DFT results

[HSE06 on r2SCAN+rVV10 geometries] 180° domain wall on (100) in polar orthorhombic (Pca21) HfO2, with the tetragonal pattern reversed and the polar layers in register, at -2% biaxial strain across the polar axis (remark: not checked against measurements): domain wall energy per unit area = 220.8 mJ/m², domain-wall propagation barrier for one step of the whole wall, O crossing the cation plane = 45.8 mJ/m²
[HSE06 on r2SCAN+rVV10 geometries] 180° domain wall on (010) in polar orthorhombic (Pca21) ZrO2, tetragonal motif preserved, 0.5 u.c. polar-layer shift, strains ε_aa = +1.5% and ε_bb = 0% transverse to the polarization (remark: not checked against measurements): domain wall energy per unit area = 222.7 mJ/m², domain-wall migration barrier for a one-step shift of the whole wall, with O staying in its cation tetrahedron = 45.0 mJ/m²
[r2SCAN+rVV10] the 180° domain wall on (21-30) in wurtzite SiC, an IDB* with a kink every 2½ cells, whose step moves those kinks, at +2% biaxial strain across the polar axis (remark: not checked against measurements): domain wall energy per unit area = 488.4 mJ/m², domain-wall motion barrier per unit wall area = 354.3 mJ/m², activationless field for motion of the whole domain wall at 0 K = 34 MV/cm, ΔP (across the wall) = 367.2 μC/cm²
[PBEsol on r2SCAN+rVV10 geometries] (10-10)-plane 180° domain wall of wz-Al0.574Mg0.213Ti0.213N, IDB* zigzag inversion boundary, a single random decoration of 216 lattice sites (remark: not checked against measurements): domain wall energy per unit area = 178 mJ/m², mean barrier for uniform one-step translation of the domain wall without kinks or nuclei = 270 mJ/m²
[r2SCAN on r2SCAN+rVV10 geometries] (21-30)-plane 180° domain wall of wz-Al0.750Y0.250N, IDB* inversion domain boundary, kinks every 2½ unit cells, wall step by motion of these kinks, one realization of random disorder on 216 sites (remark: not checked against measurements; a lower form on the path isn't counted): domain wall energy per unit area = 215 mJ/m²
[HSE06 on r2SCAN+rVV10 geometries] (11-20)-plane 180° domain wall of wz-Al0.500Sc0.250Y0.250N, (11-20) armchair IDB, one 240-site random-alloy cell (remark: not checked against measurements): domain wall energy per unit area = 160 mJ/m², mean barrier for uniform one-step translation of the domain wall without kinks or nuclei = 126 mJ/m²
[DFT (PBEsol)] 180° domain wall on (100) in polar orthorhombic (Pca21) Hf0.5Zr0.5O2, with the tetragonal pattern kept and the polar layers shifted by half a cell, cations ordered in planes that alternate along c (remark: not checked against measurements; the cell's two walls differ): domain wall energy per unit area = 406.4 mJ/m²
[DFT (PBEsol)] the 180° domain wall on (21-30) in wurtzite ZnO, an IDB* with a kink every 2½ cells, whose step moves those kinks, at -1% biaxial strain across the polar axis (remark: not checked against measurements): domain wall energy per unit area = 194.8 mJ/m², domain-wall motion barrier per unit wall area = 99.2 mJ/m², ΔP (across the wall) = 179.2 μC/cm²
[HSE06 on r2SCAN+rVV10 geometries] (31-40)-plane 180° domain wall of wz-ZnS, IDB*, kink density 1 per 3.5 cells, wall displacement via kink migration, ε_xx = ε_yy = +2% with z along the polar axis (remark: not checked against measurements): domain wall energy per unit area = 129.1 mJ/m², domain-wall motion barrier per unit wall area = 54.5 mJ/m²
[r2SCAN+rVV10] (11-20)-plane 180° domain wall of wz-GaN, {11-20} inversion domain boundary, biaxially strained by +5% in the plane normal to [0001] (remark: not checked against measurements): domain wall energy per unit area = 288.7 mJ/m², domain-wall motion barrier per unit wall area = 226.1 mJ/m², activationless field for motion of the whole domain wall at 0 K = 20 MV/cm, ΔP (across the wall) = 234.5 μC/cm²
[PBEsol on r2SCAN+rVV10 geometries] 180° domain wall on (010) in polar orthorhombic (Pca21) Hf0.982Si0.018O2, tetragonal mode changing sign across the wall, no offset between polar layers, locally Pbca, one random occupation of a 168-site cell (remark: not checked against measurements): domain wall energy per unit area = -27 mJ/m², mean barrier for the wall to move one step, held flat (with oxygen staying in its cation tetrahedron) = 489 mJ/m²
[HSE06 on r2SCAN+rVV10 geometries] the 180° domain wall on (21-30) in wurtzite MgSe, an IDB* with a kink every 2½ cells, whose step moves those kinks, at -3% biaxial strain across the polar axis (remark: not checked against measurements): domain wall energy per unit area = 101.9 mJ/m², domain-wall motion barrier per unit wall area = 81.4 mJ/m²